r²SCAN+rVV10 run on LiO12P4Y [C2/c] finished: density ρ = 3.11 g/cm^3, E_coh per atom = 5.67 eV per atom [experimental value: density = 3.106 g/cm³ (single crystal, 298 K, single-crystal X-ray diffraction)]
r²SCAN+U run on Cu4Mg2O21V6 [P1] finished: density ρ = 3.56 g/cm^3, formation energy ΔE_cp relative to the most competing phases = 5 meV atom⁻¹
GGA-PBEsol run on Ga3Hf2Ni [R-3m] finished: density ρ = 11.18 g/cm^3, formation energy ΔE_cp relative to the most competing phases = 70 meV atom⁻¹, Fermi-level density of states = 0.71 per eV per atom
r2SCAN meta-GGA run on HfW7 [Im-3m] finished: density ρ = 18.64 g/cm^3, formation energy ΔE_cp relative to the most competing phases = 80 meV atom⁻¹, E_coh per atom = 7.75 eV per atom, Fermi-level density of states = 0.33 per eV per atom
r2SCAN meta-GGA run on Ag2IrSc3 [P-3m1] finished: density ρ = 8.08 g/cm^3, formation energy ΔE_cp relative to the most competing phases = 19 meV atom⁻¹, E_coh per atom = 4.71 eV per atom, Fermi-level density of states = 0.78 per eV per atom
r²SCAN+U run on AgCrO4 [P-1] finished: density ρ = 4.39 g/cm^3, formation energy ΔE_cp relative to the most competing phases = 41 meV atom⁻¹
r2SCAN meta-GGA run on LuCuS2 [P63/mmc] finished: density ρ = 5.25 g/cm^3, formation energy ΔE_cp relative to the most competing phases = 86 meV atom⁻¹, E_coh per atom = 5.00 eV per atom
r²SCANh run on GeMoO4 [I41md] finished: density ρ = 6.26 g/cm^3, formation energy ΔE_cp relative to the most competing phases = 59 meV atom⁻¹